r2SCAN+D3(BJ) gives In₂SeS (space group P6₃mc) a harmonic mean of the directional hole effective masses of 0.299 mₑ.

LDA predicts that Au2BrCl (space group I-4m2) has a harmonic mean of the directional hole effective masses of 0.239 mₑ and a ΔH_mix relative to AuCl (I41/amd) and AuBr (I41/amd) of -0.292 meV atom⁻¹.

LDA gives Y2ScAlO6 (space group R-3) a harmonic mean of the directional hole effective masses of 0.959 mₑ.

GGA-PBEsol gives Zn2CdHgS4 (space group P-42m) a harmonic mean of the directional hole effective masses of 0.270 mₑ, a VRH shear modulus G of 20.50 GPa, a polycrystalline Young's modulus (Hill) of 55.86 GPa, a highest Γ-point phonon frequency of the simulation cell of 308.0 1/cm, a ΔH_mix relative to CdHg₃S₄ (P4̄3m) and Zn₃CdS₄ (P4̄3m) of 4.822 meV atom⁻¹ and a Hill-averaged Poisson ratio of 0.363.

GGA-PBE predicts that Ba₂SrSnHf₄O₁₂ (space group I4/mmm) (remark: doubtful) has a harmonic mean of the directional hole effective masses of 1.361 mₑ.

PBE+D3(BJ) predicts that a two-dimensional structure of Sn₂S₃Se (space group Cm) (1L) (remark: doubtful) has a harmonic mean of the directional hole effective masses of 0.468 mₑ.

r²SCAN predicts that PdPt₃S₄ (space group Fmmm) has a harmonic mean of the directional hole effective masses of 0.484 mₑ, a VRH shear modulus G of 31.89 GPa, a polycrystalline Young's modulus (Hill) of 88.68 GPa, a ΔH_mix relative to PtS (P42/mmc) and PdS (P42/mmc) of -0.964 meV atom⁻¹, a Hill-averaged Poisson ratio of 0.391 and a polycrystalline P-wave velocity of 4.420 km/s.

LDA gives InGa₃SeS₃ (space group P3m1) a harmonic mean of the directional hole effective masses of 0.278 mₑ.